Calculated properties

| Formula | System | Functional | Remark | Result |
|---|---|---|---|---|
| amorphous SiO2 with a surface OH density of 4.1 nm⁻² | etch step (*O)SiF3 + SF4(g) → *OSF3 + SiF4(g) (SF4 breaking the last Si-O back bond; once the site has reacted with 2 HF), four-coordinate Si site, Si-F = 1.56/1.57/1.57 Å and Si-O = 1.60 Å in the initial state, 1.60 Å bond dissociates, 1.45 nm² periodic cell | HSE06-D3(BJ)//r2SCAN+rVV10 | not checked against measurements; one patch of a glass that a learned potential made; one site of one small amorphous model; the surface is metastable, as it has a lower form | reactant adsorption energy (negative if bound) -0.42 eV; reaction energy from separated reactants to separated products 0.37 eV; rxn energy (sep. reactants → sep. products, best site found) -0.38 eV; adsorbed product complex energy with respect to the isolated reactants -0.01 eV |
| cleavage of Ti(CH3)Cl3* into TiCl3* and CH3* on γ-TiAl(110) terminated by Al | - | r2SCAN+rVV10//rev-vdW-DF2 | this method puts whole depositions too far uphill; the energy of spin polarization is rev-vdW-DF2's; the slab's lower magnetic state isn't used | ΔE_rxn (species adsorbed separately) 0.56 eV |
| argon–lead neutral-atom pair in isolation | lowest-lying state found, rV(r)/(Z_1Z_2) in atomic units | scalar-relativistic r2SCAN | not checked against measurements; lacks spin-orbit coupling, which matters here | screening function at an interatomic distance of 1 Å 0.00858; screening function at an interatomic distance of 1.1 Å 0.00639; screening function at an interatomic distance of 1.2 Å 0.00478; screening function at an interatomic distance of 1.3 Å 0.00358; screening function at an interatomic distance of 1.4 Å 0.00267; screening function at an interatomic distance of 1.5 Å 0.00199 |
| the first transition state in the aqueous cleavage of the Si-F bond of Si(OH)2F-F by OH⁻ | 3 further explicit waters, etchant at 1 mol/L, associative path; at this point: Si-O forms and H transfer | B3LYP-D4/C-PCM | - | Si–F distance to the leaving group 1.647 Å; imaginary frequency magnitude 114 cm-1; forming Si–O bond distance 2.296 Å; attack angle relative to the bond to the leaving group 172 deg |
| a shorted capacitor of wurtzite AlN (0001) between W(110) electrodes | 6 cation planes thick, bcc W strained to fit the film, abrupt single-domain model | LDA on r2SCAN+rVV10 geometries | not checked against measurements; the film is so thin that its interfaces distort its middle | out-of-plane internal field E_int in the film (positive if parallel to the polarization) 6.6 MV/cm |
| CCHCHC(ads) on O-precovered Ru(0001) with an O areal density of 9.8 × 10^14 cm⁻² | surface cell area 1.02 nm² | rev-vdW-DF2 | - | nearest surface Ru distance from adsorbate C 1.99 Å; max. C-C bond length (adsorbate) 1.44 Å; intramolecular C–H bond length of the adsorbed species 1.09 Å |
| bare m-ZrO2(-111) surface | ligand transfer O* + Hacnac → O-H* + acnac* (acnac = 4-iminopent-2-en-2-olate), which hands acnac to a top Zr atom (originally bonded to 6 O), 1.33 nm² surface cell | rev-vdW-DF2//r2SCAN+rVV10 | not checked against measurements; the barrier may be largely the molecule's release from another site | activation energy from the adsorbed state 0.42 eV; TS energy relative to separated reactants -1.38 eV; reverse barrier 0.33 eV |
| gas-phase dissociative electron attachment e⁻ + Si(CH2tBu)Cl3 → SiCl3 + CH2tBu⁻ | - | r2SCAN-D4//ωB97X-D3(BJ) | not checked against measurements | minimum energy thermochemically required for the reaction at 0 K 3.53 eV |